Computed values

According to r²SCAN, Sc$_3$NiPd$_2$ intermetallic (space group P4/mmm, No. 123) has a B$_0$ of 119 GPa.
According to r²SCAN+U+rVV10, dirubidium trimolybdate (space group Pnma, No. 62) has a B$_0$ of 35 GPa.
According to r²SCAN0, Er6AuAl5O18 (space group P21) has a ΔE$_f$ of -3.39 eV atom⁻¹.
At the the study of a defect (r²SCAN, against HSE06's band edges) level, interstitial H in Ba2As7I (space group P213) shows an E$_f$(defect) at E$_F$ = (E$_V$ + E$_C$)/2 for the most favorable chemical potentials of 1.52 eV and an E$_f$(H_i⁺, E$_F$ = E$_{VBM}$) of 0.38 eV.